Computed values

Calculations on P in place of one N atom in the top plane of the N-terminated ε-TaN(10-11) surface with rev-vdW-DF2 (remark: this method missed its lab check on pure metals) yield a substitution energy (P taken from gaseous PH3 minus 3/2 H2, N returned to gaseous NH3 minus 3/2 H2) of -0.09 eV and a segregation energy (from the like site 4.8 Å deep, negative if this site is favored) of -3.22 eV. With r2SCAN+rVV10, we obtain for a free-standing wurtzite (P6_3mc) AlN(10$\bar{1}$0) slab with 6 cation layers (relaxed in-plane lattice parameters, as-cut surface areas, clean surfaces) (remark: not checked against measurements) a mean bond length of N bound to 3 cations (at the surface) of 1.81 Å, a mean Bader charge of N bound to 3 cations (at the surface) of -2.33 e, a mean bond length of N bound to 4 cations (at the surface) of 1.88 Å and a mean Bader charge of N bound to 4 cations (at the surface) of -2.43 e. Calculations on tricarbonyl(cycloheptatriene)molybdenum adsorbed on a full inhibitor layer of butylphosphonic acid (bound by BuPO3H2 + OH* → PC4H10O3* + H2O; 5.4 per nm²), less one molecule per cell, on non-crystalline Al$_2$O$_3$ with 7.2 surface OH groups per square nanometer (1.11 nm² supercell) with r2SCAN+rVV10 (remark: one patch of a glass that a learned potential made; the reference layer relaxed to a lower form; the slab has a lower form) yield a shortest distance from the molecule's H to an inhibitor's H of 2.13 Å, a height of the precursor's Mo above the undisturbed layer's top heavy atom of 0.2 Å and a net Bader charge of the adsorbed molecule of 0.00 e. Calculations on Cl substituting for Si at the metastable form of the coincidence interface of Si-terminated NiSi2(111) with O-terminated α-quartz SiO2(0001) (substitutional on Si (1.2 Å from the interface plane, one solute per 0.88 nm²), 7:4 commensurate cells, misorientation 19.1°, SiO$_2$ strains 2.4% and 2.4%) with DFT (r2SCAN) (remark: not checked against measurements; an idealized interface, with no sites tried inside the SiO2; the partner has distorted; the clean interface may be only metastable; the solute relaxes over 1 Å off that site) yield a segregation energy from a substitutional site in bulk NiSi2 (negative if bound) of -2.27 eV. With ωB97X-D3(BJ), we obtain for gaseous Ru(allyl)2⁺ (doublet, cation of: bis(allyl)ruthenium) a zero-point energy of 3.893 eV. With r2SCAN ΔSCF, we obtain for the nearest metal to an H on metal at an O vacancy holding one H (charge -1; with two electrons trapped on metals) in amorphous In-Zn-O with In:Zn = 1:5 (remark: not checked against measurements; a learned potential made the glass; without the cell's charged background, about 0.2 eV higher per unit of positive charge; most sites may ionize in a larger cell; most sites are probably less stable than at charge +1) a core-level Zn 2p binding-energy shift (relative to its element's mean in the defect-free film, mean over 4 sites where that is Zn) of 0.36 eV, a core-level Zn 2p binding-energy shift (relative to its element's mean in the defect-free film, lowest of 4 sites where that is Zn) of -0.11 eV and a core-level Zn 2p binding-energy shift (relative to its element's mean in the defect-free film, highest of 4 sites where that is Zn) of 0.65 eV. With scalar-relativistic r2SCAN, we obtain for the manganese–rubidium neutral-atom pair in isolation (lowest potential curve found, separated-atom asymptote set to zero) (remark: not checked against measurements) an interaction energy (3.25 Å apart) of -0.019 eV and an interaction energy (3.5 Å apart) of -0.183 eV. With PBE0-D3(BJ)//ωB97X-D3(BJ), we obtain for the gas-phase dissociative ionization e⁻ + GeH2(SMe2) → GeH(SMe2) + H⁺ + 2 e⁻ (remark: not checked against measurements) a thermochemical threshold energy at 0 K of 16.49 eV. With DFT (r2SCAN), we obtain for a regular Hf atom (as a self-trapping site) near the interface of amorphous HfO2 on amorphous SiO2 (1.7 Å into the amorphous HfO2 from interface 1, at a site bonded to 6 O) (remark: one site in one model; one charge is only metastable; the glass itself may hold the carrier; the same calculation in HSE06 missed its lab check) a transition level above valence band of amorphous HfO2 (-1/-2) of 4.70 eV. Calculations on a Ca-site vacancy ($\mathrm{V_{Ca}}$) in Al2 Ca1 (No. 227) with r2SCAN + dilute-defect thermodynamics with r2SCAN vibrations (remark: this method missed its lab check on diffusion in compounds) yield a log10 of the equilibrium concentration per lattice site at 400 °C (stoichiometric crystal) of -11.4, a log10 of the equilibrium concentration per lattice site at 400 °C (0.2 at.% excess Al) of -6.9 and a log10 of the equilibrium concentration per lattice site at 400 °C (0.2 at.% excess Ca) of -17.8. With rev-vdW-DF2 on r2SCAN+rVV10 geometries, we obtain for the reaction Sr-O + H2O → Sr-OH + H-O of one molecule with one Sr-O bond in a-SrTiO$_3$ (at one 2.63 Å bond chosen for a low-lying TS, where the attacked Sr has 7 O neighbors and the leaving O has 1 Ti and 3 Sr, at 90°, 118° and 145° to the bond) (remark: barely checked against measurements; a learned potential made the glass; other bonds change too; probably about 0.2 eV too low, to judge by coupled cluster on molecules; the search is unsure in glasses with a metal; the attacked bond doesn't fully break) a transition-state energy (relative to the free gas and the empty glass) of -0.90 eV. With transition-state theory on ωB97M-V//r2SCAN+rVV10, we obtain for the reaction O-H* + Ru(dmpd)2 → O-Ru(dmpd)* + Hdmpd (Ru(dmpd)2 = bis(2,4-dimethylpentadienyl)ruthenium) at a full inhibitor layer of (dimethylamino)trimethylsilane (bound by SiMe3(NMe2) + H* → SiC3H9* + C2H7N; 2.8 per nm²) on non-crystalline SiO$_2$ with 4.1 surface OH groups per square nanometer (A = 1.45 nm², P = 10 Pa) (remark: not checked against measurements; from a constrained structure, not a true saddle; one patch of a glass that a learned potential made; the slab has a lower form; with estimated vibrations) a Arrhenius activation energy of the reaction from the adsorbed state (250 °C) of 3.11 eV, a log10 of the rate constant of the reaction from the adsorbed state in s⁻¹ (250 °C) of -16.4 and a log10 of the reaction probability per collision (250 °C) of -29.6.